DFT results

Task: estimate the r²SCAN result for Bi on the La site (Bi_La) in rhombohedral perovskite LaAlO3 (remark: this charge state isn't settled).
Answer: distance from the Bi atom to its nearest neighbour, O (charge -2) 2.52 Å and displacement of the Bi atom from the lattice site (charge -2) 0.07 Å